- cubic gallium antimonide, C on the Ga site, sublattice concentration 1/16: r²SCAN computed HOMO-LUMO gap 0.000 eV
- RbKCl2F12 (R-3): PET-MAD-S 1.6 (machine-learned potential) Debye temperature Θ_D from the average sound velocity 252.8 K
- WRhPt3Ni (Cmcm), (110) surface, 8.1 Å film: HSE06 (remark: doubtful) work function φ 4.89 eV
- HfWSi2C4 (P3m1): WC density of states within about 0.4 eV of the Fermi energy 0.357 states/eV per atom
- FrVTe2 (C2/c): PBEsol density of states within about 0.2 eV of the Fermi energy 0.633 states/eV per atom, DOS spin polarization near E_F -44.01 %, maximum site-projected spin moment 0.534 Bohr magnetons
- TaWMo2S8 (Pm, monoclinic), neutral Mo vacancy (site 1 of 2), supercell size: 24 atoms, reference: pure elements: PET-OMat-S (machine-learned potential) (remark: doubtful: it includes the strain energy of another functional's geometry) energy of formation 6.45 eV
- Y3Ni2Zn (P4/mmm): PBEsol bulk modulus 83 GPa
- TaV5W6(001) surface (Immm, orthorhombic), 6.5 Å thick: r²SCAN work function φ 4.91 eV
- NaLaS2O8 (P-1), Sr substituting for La, 1 in 4: PBEsol a-axis lattice constant 6.440 Å, unit cell dimension b 6.777 Å, cell parameter along the c axis 7.121 Å, average bond length at the dopant site (10 nearest neighbors) 2.656 Å, change in cell volume per atom 1.277 %
- Cd2HgZnS4 (P-4m2): vdW-DF2 computed width of the largest electronic gap close to E_F 0.560 eV, computed HOMO-LUMO gap 0.560 eV
- Fe4Co3 (R-3m), (0001) surface, 5.7 Å film: r²SCAN (remark: doubtful) work function φ 4.13 eV
- La3ZnN (R-3c), (11-20) surface, 10.6 Å film: r2SCAN+D3(BJ) (remark: doubtful: it includes the strain energy of another functional's geometry) γ_surf 1.16 J/m^2
- Ga5AlN5As (P3m1), neutral As vacancy, 48-atom cell: PBEsol average displacement of first-nearest-neighbor atoms away from the defect site -0.336 Å, displacement d_max of the most displaced host atom 0.405 Å
- BeCuGaSe3 (Cm): PBEsol+U conduction-band effective mass 0.13 m_e
- Zr7ScPb8 (Cm): r²SCAN average distance between Sc and its 5 nearest neighbours 2.970 Å, average distance between Zr and its 5 nearest neighbours 2.991 Å
- cubic SrTiO3 (Pm-3m), C substituting for O, 1 in 24: HSE06 computed width of the largest electronic gap close to E_F 1.500 eV, computed HOMO-LUMO gap 1.500 eV, total spin moment m_s of the cell 2 Bohr magnetons, maximum site-projected spin moment 0.726 Bohr magnetons [experimental value: undoped SrTiO3 (Pm-3m): band gap 3.2 eV (298 K)]
- Sr3MgIn2 (P4/mmm, tetragonal): N12 (remark: doubtful) density of states within about 0.2 eV of the Fermi energy 0.713 states/eV per atom
- La2FeCoCGe2 (Cm): r²SCAN computed band gap 0.00 eV
- AuHg2InS4 (Pmn21, orthorhombic): r²SCAN E_f -0.34 eV/atom
- rhombohedral vanadium sesquioxide, Zr on the vanadium site, sublattice concentration 1/16: r²SCAN density of states within about 0.4 eV of the Fermi energy 0.437 states/eV per atom, DOS spin polarization near E_F 99.36 %, total spin moment m_s of the cell 31 Bohr magnetons, maximum site-projected spin moment 1.723 Bohr magnetons
- Mo2Ga2C (P63/mmc), Si substituting for Mo, 1 in 16: HSE06 density of states within about 0.4 eV of the Fermi energy 0.323 states/eV per atom
- Mg2SiO4 (P-3m1), Ta substituting for Mg (site 1 of 2), 1 in 8: LDA (remark: doubtful: it includes the strain energy of another functional's geometry) ΔE_sub 5.64 eV
- Ti2V2C3(010) surface (C2/m, monoclinic), 6.0 Å thick: HSE06 net magnetization 0.28 Bohr magnetons per atom
- MgZn3S4(010) surface (Cm, monoclinic), 7.7 Å thick: SG4 EA 3.31 eV
- Sc2InSe (R-3m, rhombohedral), Ge on the In site, sublattice concentration 1/7: PBEsol ΔE_sub -0.54 eV
- barium platinate (C2/m, monoclinic): r²SCAN conduction-band effective mass 1.08 m_e
- Pt3Ni5(110) surface (P4/mmm, tetragonal), 3.8 Å thick: r²SCAN DOS spin polarization near E_F -65.28 %, maximum site-projected spin moment 1.165 Bohr magnetons
- TlGeI3 (Pnma, orthorhombic): r2SCAN+SOC computed width of the largest electronic gap close to E_F 2.034 eV, computed HOMO-LUMO gap 2.034 eV
- CsTl2NbTe4(001) surface (I-42m, tetragonal), 9.0 Å thick: HSE06 computed band gap 2.48 eV
- Sc4TiAs5 (I4/m), (100) surface, 8.4 Å film: SCAN+rVV10 (remark: doubtful: it includes the strain energy of another functional's geometry) γ_surf 1.20 J/m^2
- HfNb2Ge (Cmcm), (001) surface, 6.1 Å film: r²SCAN density of states within about 0.2 eV of the Fermi energy 1.047 states/eV per atom
- FeIr3Ga2 (P4/mmm, tetragonal): PET-OMat-S (machine-learned potential) bulk modulus 225 GPa